First-principles data

crystal & space group & system & theory & remark & result \\
\hline
gas-phase reaction CFCl3 → CCl3 + F & - & - & CCSD(T)//PBE0-D3(BJ) & - & bond dissociation enthalpy at 298 K 436.0 kJ mol⁻¹ \\
gas-phase ligand-exchange reaction Zn(CH3)2 + BH3 → ZnH(CH3) + BH2CH3 & - & - & PW6B95-D3(BJ)//ωB97X-D3(BJ) & not checked against measurements & enthalpy change from reactants to products at 298 K -29.5 kJ mol⁻¹ \\
low quartz (SiO2) & - & gold-on-silicon substitution, net spin 0 μB at charge -1 and 1 μB at charge -2 & DFT-r2SCAN & a lower electronic state was found; one vibration describes it poorly; such barriers missed their lab check, and real ones can be far lower & ΔEb for electron capture, q = -1 (classical, from potential energy curves along the configuration coordinate) 0.19 eV; Marcus barrier for electron capture in charge state -1 0.01 eV; Marcus barrier for valence-band hole capture by the -2 charge state 1.18 eV \\
Mo self-diffusion along the coincidence interface of Mo(110) with Ru(0001) & - & matched at 15:16 surface cells, rotated by 24.7°, Ru strained by 3% and 0.9% & RPBE & the same calculation in r2SCAN missed its lab check; an idealized interface; metastable, as the host can rebuild around the defect & self-interstitial formation energy E_f^SIA of Mo 2.97 eV \\
dissociation of adsorbed cyclo[CH(SiCl)CHCHCHCH] into cyclo[CH(Si)CHCHCHCH]* and Cl* on Ni/Si-terminated NiSi(111) & - & - & harmonic transition-state theory on rev-vdW-DF2 & this method missed its lab check on barriers & log10 k_fwd (s⁻¹) at 200 °C 8.4; log10 k_fwd (s⁻¹) at 300 °C 9.3; log10 k_fwd (s⁻¹) at 400 °C 9.8; log10 of the reverse rate constant in s⁻¹ at 300 °C, per site at unit coverages 3.6 \\
fragmentation of a C6 chain adsorbed on Ir(211) into surface-bound CCCCC and an adsorbed carbon monomer & - & chain-C6: a chain of bare carbon atoms & r²SCAN+rVV10//rev-vdW-DF2 & not checked against measurements & reaction energy with each species adsorbed separately -0.28 eV \\
the gas-phase reaction AlMe2(NHMe) → AlHMe2 + HN=CH2 & - & - & ωB97M-V//PBE0-D3(BJ) & not checked against measurements; the saddle lies below the separated products & single-step barrier height in enthalpy at 298 K 165.4 kJ mol⁻¹; Gibbs activation energy of the one-step reaction at 298 K and 1 bar 171 kJ mol⁻¹; Gibbs activation energy of the one-step reaction at 500 K and 1 bar 173 kJ mol⁻¹; Gibbs activation energy of the one-step reaction at 700 K and 1 bar 175 kJ mol⁻¹ \\
amorphous gallium zinc oxide (2:1 Ga:Zn) with one O replaced by N & - & at an O site originally bonded to Ga at 1.85 Å, Ga at 1.90 Å, Ga at 1.90 Å & DD-PBE0 & a learned potential made the glass; not checked against measurements, and a related check on crystals missed; one site in one model & (+1/-1) charge transition level below the CBM 2.13 eV; (+1/-1) charge transition level above the VBM 2.51 eV \\
bare W(110) surface & - & reaction [CH3O3S]* + Mo(CO)6 → [CH3O3S]Mo(CO)5* + CO at a full inhibitor layer of methanesulfonic acid (bound by MeSO3H → CH3SO3* + ½ H2; 6.1 per nm²), less one molecule per cell,, 1.48 nm² cell & optB88-vdW//r²SCAN+rVV10 & not checked against measurements & transition-state energy referenced to the reactants at infinite separation 0.83 eV; transition-state energy relative to the adsorbed state 1.36 eV; reaction energy from the separated reactants to the adsorbed products -0.06 eV; ΔEr for non-interacting reactants going to non-interacting products 0.19 eV \\
AlN & P6_3mc & wurtzite structure, in shear on (10-10) along [0001], other stresses relaxed & DFT-r2SCAN & past the first instability in r2SCAN & normal strain εn across the shear plane at γ = 28% -4.3 %; normal strain εn across the shear plane at γ = 31.5% -5.9 %; normal strain εn across the shear plane at γ = 32.4% -6.4 %; normal strain εn across the shear plane at γ = 33.2% -7.3 % \\
4H-SiC & P6_3mc & pair made of an interstitial nitrogen atom and a fluorine-on-carbon substitution, 4H polytype, charge +1, spin 1/2, on the hexagonal site of C, about Cs symmetry, nucleus: Si with 1 N at 1.78 Å and 3 C at 1.86 to 1.87 Å, 1.78 Å from the atom with the most spin & PBEsol on HSE06 geometries & a lower, rearranged state exists & spin density integrated over the atom's Voronoi cell 0.008 electrons \\
bare Cu(111) surface & - & reaction [C6H6N]* + Hf(OiPr)4 → OiPr* + [C6H6N]Hf(OiPr)3 (Hf(OiPr)4 = tetraisopropoxohafnium) at a full inhibitor layer of aniline (bound by aniline → C6H6N* + ½ H2; 5.4 per nm²), less one molecule per cell,, 1.48 nm² cell & optB88-vdW//r²SCAN+rVV10 & not checked against measurements; a surface atom is drawn up, over an unknown barrier; an inhibitor lifts off the surface, over an unknown barrier; from a constrained structure, not a true saddle & transition-state energy referenced to the reactants at infinite separation 1.49 eV; transition-state energy relative to the adsorbed state 2.69 eV \\
gas-phase reaction AlH(N(CH3)2)2 → Al(N(CH3)2)2 + H & - & - & r²SCAN+rVV10//PBE0-D3(BJ) & not checked against measurements & molar enthalpy of reaction at 298 K 346.1 kJ mol⁻¹ \\
gaseous V(vinyl)Cl3⁻ & - & triplet, anion of: trichloro(vinyl)vanadium & ωB97X-D3(BJ) & - & zero-point vibrational energy 1.218 eV \\
amorphous InGaZnO4 & - & O atom (bonded to 1 In and 2 Ga; 3.41 Å from the defect) at an O vacancy (charge +2; the missing O was bonded to 2 Ga and 1 Zn; nearest metals Ga at 2.3 Å, Zn at 2.6 Å, Ga at 3.0 Å, Ga at 3.4 Å and Zn at 3.4 Å) & HSE06 on r²SCAN geometries & such values missed their lab check; a learned potential made the glass & ¹⁷O NMR quadrupolar coupling parameter C_Q 3.96 MHz \\
N2H4 adsorbed on Mo(110) & - & - & rev-vdW-DF2 & this method missed its lab check on binding energies & harmonic Gibbs free energy of adsorption at 10 Pa and 200 °C -0.44 eV; harmonic Gibbs free energy of adsorption at 10 Pa and 300 °C -0.19 eV; harmonic Gibbs free energy of adsorption at 10 Pa and 400 °C 0.07 eV \\
the aqueous cleavage of the B-O bond of [B(OH)F2-OSiH3]⁻ (a cluster model of borosilicate glass) by F⁻ & - & 3 further explicit waters, etchant at 1 mol/L, an alternative to the lowest path found, direct path with no adduct & ωB97M-V/C-PCM//B3LYP-D4 & this method missed its lab check; continuum solvation is poor at so high a charge & free energy of activation ΔG_act (25 °C, max. rise from reactants or any prior minimum) 162.9 kJ mol⁻¹ \\
amorphous In-Ga-Zn oxide (In:Ga:Zn = 1:1:2) & - & Zn atom (neighbours O at 1.89, 1.91 and 1.98 Å; H at 1.67 Å; nearest metal Zn at 3.06 Å; 1.67 Å from the defect) at interstitial H (charge -1; as H on metal; nearest metals Zn at 1.7 Å, In at 1.9 Å, Zn at 2.7 Å, Ga at 2.9 Å and Zn at 3.4 Å) & r²SCAN ΔSCF & not checked against measurements; a learned potential made the glass; usually not the lowest form at this charge; includes a lasting rearrangement of the glass; without the cell's charged background, about 0.2 eV higher per unit of positive charge & EB(Zn 2p) − ⟨EB(Zn 2p, defect-free film)⟩ -0.04 eV \\
non-crystalline Ga-Zn oxide of metal composition Ga:Zn = 1:1 & - & O atom (bonded to 1 Ga and 2 Zn; 3.38 Å from the defect) at an O vacancy holding one H (charge -1; as H on metal; the missing O was bonded to 2 Ga and 1 Zn; nearest metals Ga at 1.9 Å, Zn at 1.9 Å, Ga at 2.4 Å, Zn at 3.2 Å and Ga at 3.3 Å) & DFT-r2SCAN & not checked against measurements; a learned potential made the glass; metals trap two of the electrons, and in HSE06 such forms are almost never as stable as charge +1; without the cell's charged background, about 0.2 eV higher per unit of positive charge; with the core hole its sign may differ & O 1s binding energy shift in the initial-state approximation, relative to the O mean in the pristine film -0.22 eV; ΔEB(O 1s, initial state) with respect to the same site in the defect-free cell 0.05 eV \\
S_Al substitution at the Σ3 (111)[1-10] STGB in CsCl-type RuAl & - & 3.24 solute atoms per nm² & r²SCAN + Landauer transport & this method missed its lab check on pure metals' clean boundaries; the functionals differ widely on the added resistance; may not be converged & additional specific resistance due to the solute 0.17 fΩ m²; area-normalized resistance 1.67 fΩ m²; mean electron reflectance 69.9 %; Landauer conductance per unit area 0.4181 ×10¹⁵ S/m² \\
gaseous Rh(N2) & - & name: (dinitrogen)rhodium & binary-encounter-Bethe (BEB) theory on Hartree-Fock orbitals with an ωB97M-V threshold & not checked against measurements; Hartree-Fock's electronic state may differ from DFT's & 8 eV total electron ionisation (EI) cross-section 0.143 Å²; 10 eV total electron ionisation (EI) cross-section 0.591 Å²; 12 eV total electron ionisation (EI) cross-section 1.09 Å²; 15 eV total electron ionisation (EI) cross-section 2.13 Å²; 20 eV total electron ionisation (EI) cross-section 3.60 Å²; 30 eV total electron ionisation (EI) cross-section 5.82 Å² \\
gas-phase ion-pair formation e⁻ + AlMe2Et → AlMeEt⁺ + CH3⁻ + e⁻ & - & - & CCSD(T)//ωB97X-D3(BJ) & not checked against measurements & thermochemical onset at 0 K 9.59 eV \\
ruthenium film strained to the in-plane lattice constant of bare MgO(100) & - & - & DFT-PBEsol & the same calculation in r2SCAN+rVV10 missed its lab check on wetting; a layer relaxed to another structure in this method & differential formation energy per atom of monolayer 1, unstrained bulk metal reference (wetting if negative) 3.49 eV; layer-resolved formation energy per atom, ML 2, relative to unstrained bulk metal -0.64 eV; difference in surface energy between the 1 ML-covered and clean substrate, film atoms referenced to the bulk metal 6.36 J/m2; first-layer binding energy per atom with respect to isolated gas-phase atoms (positive if bound) 4.28 eV \\
Si2N2O (amorphous) & - & reaction Si-O + HF → Si-F + H-O of one molecule with one Si-O bond, at one 1.64 Å bond picked as typical, with the attacked Si bonded to 1 O and 3 N, and the leaving O to 2 Si at an angle of 114° to the bond & r²SCAN on r²SCAN+rVV10 geometries & barely checked against measurements; a learned potential made the glass; probably about 0.2 eV too low, to judge by coupled cluster on molecules; the attacked bond doesn't fully break & ΔE‡ (relative to the separated gas molecule and glass) 1.94 eV; reaction barrier measured from the molecule's most stable state beside the bond 1.85 eV \\
gas-phase reaction MoOF4 + SiCl(OSiH3)3 → MoOClF3 + SiF(OSiH3)3 & - & second reactant: a molecular model of a chloride; surface modeled: silica & PW6B95-D3(BJ)//ωB97X-D3(BJ) & not checked against measurements & enthalpy change from reactants to products at 298 K -38.0 kJ mol⁻¹ \\
alpha-Si3N4 & - & interstitial palladium atom & r²SCAN with HSE06 band edges & a lower state may be missing; less sure for a partly filled d or f shell; the host's gap may be too narrow & (+2/+1) charge transition level above the VBM 0.53 eV; (+2/+1) charge transition level below the CBM 5.60 eV; (+1/0) charge transition level above the VBM 2.17 eV; donor ionization energy (+1/0) 3.97 eV; (0/-2) charge transition level above the VBM 5.35 eV; (0/-2) charge transition level below the CBM 0.78 eV \\
Si–Ge bond cleavage in Si(GeH3)2F-GeH3 (a cluster model of SiGe) by HF2⁻ in aqueous solution & - & 3 further explicit waters, etchant at 1 mol/L, associative path & ωB97M-V/SMD//B3LYP-D4 & this method missed its lab check; rough, as its top isn't a saddle; ωB97M-V's barriers for Ge and SiGe are far above those from measured etch rates & free energy of activation ΔG_act (25 °C, max. rise from reactants or any prior minimum) 55.0 kJ mol⁻¹; log10 of the Eyring rate constant per bond (s⁻¹) at 25 °C and 1 M etchant 3.1; decimal logarithm of the second-order Eyring rate coefficient per bond in dm³ mol⁻¹ s⁻¹ at 25 °C and infinite dilution 3.1 \\
Ta & Im-3m & magnesium on a tantalum site at a coherent twin boundary (CTB) on (112), after sliding sideways from the ideal structure & PBEsol on r²SCAN geometries & not checked against measurements; the reference site may not be converged & E_seg at the site nearest the fault plane, negative for binding -0.116 eV \\
alpha-Al2O3 & R-3c & interstitial H next to interstitial O, charge 0, spin 1/2, about C1 symmetry & DD-PBE0 on HSE06 geometries & this charge is never the stable one & summed spin population Σρ(Al) -0.02 electrons; summed spin population Σρ(H) 0.01 electrons; summed spin population Σρ(O) 1.01 electrons \\
NiAl & Pm-3m & under a constant hydrostatic tension of 2 GPa, in tension along [111], other stresses relaxed, stress and strain counted from the hydrostatic state & DFT-r2SCAN & past the first instability in r2SCAN & shortest interatomic distance d(Ni–Al) at the highest stress for pairs that were neighbours before straining 2.46 angstrom; length of the longest original Ni–Al bond at the stress maximum 3.11 angstrom; shortest Ni–Ni bond length at peak stress among bonds present in the unstrained crystal 3.05 angstrom; largest separation of initially neighboring nickel atoms at the highest stress reached 3.05 angstrom; shortest Al–Al bond length at peak stress among bonds present in the unstrained crystal 3.05 angstrom; largest separation of initially neighboring aluminum atoms at the highest stress reached 3.05 angstrom \\
gas-phase abstraction Pt(MeCp)(CH3)3 + H → Pt(cyclo[C(CH2)CHCHCHCH])(CH3)3 + H2 & - & - & ωB97M-V//ωB97X-D3(BJ) & this method missed its lab check on activation energies & activation enthalpy ΔH‡ at 298 K for the doublet pathway from isolated reactants 27.6 kJ mol⁻¹ \\
rock salt Al0.67Sc0.33N with Ca on 2.08% of the cation sites and Hf on 2.08% of the cation sites & - & stress-free, one quasi-random Al30Sc16HfCaN48 cell & HSE06 on r²SCAN+rVV10 geometries & not checked against measurements & VBO vs. wurtzite phase, anion-site alignment 1.21 eV; CBM offset from the wurtzite phase with alignment at the anions -1.13 eV \\